DFT results

At the hybrid DFT (HSE06) level, V_O with added N near the a-SiO₂/a-InGaZnO₄ interface (1.2 Å into the amorphous InGaZnO4 from interface 2) (remark: one site in one model; this method missed its lab check) shows an A_iso(14N) of the atom with the highest spin population, q = 0 of 30.9 MHz.